Task: estimate the HSE06 result for a (001)-oriented BaAs2P surface (space group C2/m) (9.0-Å-thick slab).
Answer: calculated smallest direct gap 0.485 eV

Q: What does HISS+SOC give for the (100) surface of Ba2Bi2S5 (space group C2/m) (11.8 Å film)?
A: The calculated smallest direct gap is 1.206 eV.

Q: What does LDA give for a (110)-oriented Al2GeSe surface (space group I-42d) (8.1-Å-thick slab)?
A: The calculated smallest direct gap is 0.933 eV.

Task: estimate the GW (G0W0@r2SCAN) result for a sheet of In4Se3S (space group Pm) (2 layers).
Answer: calculated smallest direct gap 2.456 eV

Task: estimate the HSE06 result for a (100)-oriented Ag2InBS4 surface (space group I-4) (8.3-Å-thick slab).
Answer: calculated smallest direct gap 2.533 eV

Task: estimate the HSE03+SOC result for a (001)-oriented CsAuTe surface (space group Pmma) (21.8-Å-thick slab).
Answer: calculated smallest direct gap 1.601 eV

Task: estimate the HSE06 result for a (010)-oriented Na2HOBr surface (space group P21/m) (5.6-Å-thick slab).
Answer: calculated smallest direct gap 4.374 eV

Task: estimate the PBEsol result for a (11-20)-oriented RbTlI2 surface (space group R3m) (14.7-Å-thick slab).
Answer: calculated smallest direct gap 2.760 eV